Calculated properties

Task: estimate the r2SCAN meta-GGA result for Hg substituting for Ag in Ca2AgIn (Fm-3m) (1 in 8).
Answer: a 7.549 Å, mean distance between the dopant and its 8 nearest neighbours 3.281 Å and relative variation of the volume per atom 0.397 %